DFT results

* Ti2WAl2 (C2/m), -2.4% biaxial strain in the (001) plane: rSCAN density of states within about 0.2 eV of the Fermi energy 0.593 states/eV per atom
* CoNiCl6 (P-31m): LDA density of states within about 0.2 eV of the Fermi energy 0.506 states/eV per atom, spin polarization near E_F 92.14 %, largest single-site spin moment (m_max) 0.736 μ_B
* Fe2Rh5Pt (I4/mmm, no. 139): optB86b-vdW calculated E_gap 0.00 eV
* Ni2InSn2 (P3m1): PET-OMat-S (machine-learned potential) compression modulus 89 GPa
* PbZn4Te5 (R-3m), at 4 GPa: r2SCAN relative volume variation -5.993 %
* Sc6Zn6SnPb2 (C2/m), at 6 GPa: r2SCAN density of states within about 0.4 eV of the Fermi energy 0.667 states/eV per atom
* TiNiCo2 (P4/mmm): SOGGA11 density of states within about 0.2 eV of the Fermi energy 1.169 states/eV per atom, mean Fermi velocity ⟨v_F⟩ 2.144 10⁵ m/s, spin polarization near E_F -18.15 %, largest single-site spin moment (m_max) 0.658 μ_B, magnetocrystalline anisotropy energy (MAE, easy axis positive) 0.013 meV atom⁻¹, MCA energy density (+ easy axis, − easy plane) 0.188 MJ/m³
* AgAuCu4 (C2/m), -1.5% uniaxial strain along [010], other dimensions held: PBEsol density of states within about 0.4 eV of the Fermi energy 0.280 states/eV per atom, energy relative to the unstrained structure 1.823 meV atom⁻¹, uniaxial stress (+ tensile, − compressive) -2.873 GPa